Computed values

compound & symmetry & system & method & remark & total magnetic moment per atom [μB per atom] \\
\hline
tetragonal WCoPt$_{2}$ & I4/mmm, tetragonal & (100) face, film thickness 5.7 Å & r²SCAN & - & 0.5 \\
rhombohedral Ti$_{4}$Ir$_{2}$Co & R$\bar{3}$m, rhombohedral & - & vdW-DF2 & - & 0.1 \\
MnFe2Ni2 & P4/mmm & - & r²SCAN & - & 2.2 \\
FeCoZn & I4mm & (110) surface, 10.1 Å film & HISS & doubtful: the cells may be in different spin or electronic states, so their differences needn't come from the stated change & 1.6 \\